DFT results

| formula | symmetry | case | theory | remark | E_seg at the site nearest the fault plane, negative for binding [eV] | segregation energy at the lowest-energy site near the fault (negative = bound) [eV] |
|---|---|---|---|---|---|---|
| Ru | P6₃/mmc, #194 | Ru monovacancy at an I₁-type intrinsic stacking fault on the (0001) plane | PBEsol on r2SCAN geometries | not checked against measurements; the reference site may not be converged | -0.142 | -0.158 |